First-principles data

alpha-Al2O3 (R-3c), gallium-for-aluminum substitution paired with a nitrogen-for-oxygen substitution, defect charge 0, electron spin 1/2, point symmetry ~C1
functional: HSE06 hybrid DFT
total aluminum spin population: 0.03 electrons
total gallium spin population: 0.00 electrons
total nitrogen spin population: 0.81 electrons
total oxygen spin population: 0.15 electrons

Ni(tmeda)Cl2* + Al(CH3)3* → Ni(tmeda)Cl* + Al(CH3)3Cl* on NiAl(100) (Al-terminated), tmeda: tetramethylethylenediamine
functional: harmonic transition-state theory on r²SCAN+rVV10//rev-vdW-DF2
remark: the same calculation in rev-vdW-DF2 missed its lab check on barriers; the barrier may be far too high, as the path may not begin at the reactant's lowest pose; only an estimate, as no saddle converged
log10 of the forward rate constant in site⁻¹ s⁻¹ at 200 °C and unit coverages: 9.3
log10 of the forward rate constant in site⁻¹ s⁻¹ at 300 °C and unit coverages: 10.0
log10 of the forward rate constant in site⁻¹ s⁻¹ at 400 °C and unit coverages: 10.5